Within r2SCAN (VASP), Te on Au's site at the coherent twin boundary on (111) in Au (Fm-3m) (relative to its site in the bulk) (remark: not checked against measurements) is found to have an E<sub>seg</sub> (hexagonal stacking, 0.0 Å from the fault midplane) of -0.066 eV, an E<sub>site</sub> at d = 2.4 Å from the fault center (cubic layer) of -0.058 eV and an E<sub>site</sub> at d = 4.8 Å from the fault center (cubic layer) of -0.006 eV.